DFT results

Task: estimate the r²SCAN on r²SCAN+rVV10 geometries result for an N atom (in C12H31AlN3; bonded to H, 2 C and Al; donating an H bond to O) of reacted Al(NEt2)3 (turned into C12H31AlN3 (with H from the slab, on O)) on α-cristobalite SiO$_{2}$(101) slab with single (Q3) silanols at a coverage of 4.9 nm⁻² (coverage = 0.61/nm2) (remark: other products may be lower).
Answer: ground-state QTAIM charge of N -1.30 e, atoms-in-molecules (AIM) charge on N with the core vacancy present and its charge counted -1.27 e and adsorbate's uptake of Bader electrons in response to core ionisation (overstates the charge transfer) 0.08

Task: estimate the DFT (r2SCAN) result for a defect pair of H in an interstitial position and an Al-on-Si substitution ($\mathrm{H_{i}}$–$\mathrm{Al_{Si}}$) in beta-silicon nitride (defect charge of 0).
Answer: atoms-in-molecules (AIM) charge of one nitrogen atom 2.9 Å from the defect's center -2.31 e, atoms-in-molecules (AIM) charge of one nitrogen atom 3.3 Å from the defect's center -2.31 e, mean Bader charge on 2 Si atoms at 3.3 Å from the defect centre 3.08 e, atoms-in-molecules (AIM) charge of one silicon atom 3.6 Å from the defect's center 3.09 e, atoms-in-molecules (AIM) charge of one silicon atom 3.7 Å from the defect's center 3.09 e and atoms-in-molecules (AIM) charge of one silicon atom 3.9 Å from the defect's center 3.09 e